{"compound": "rhombohedral Mg2InGa3O8", "space_group": "R-3m", "method": "PBE", "formation energy [eV atom⁻¹]": -2.05}
{"compound": "orthorhombic Hf2Zr3N5", "space_group": "Immm", "method": "revPBE", "formation energy [eV atom⁻¹]": -1.81}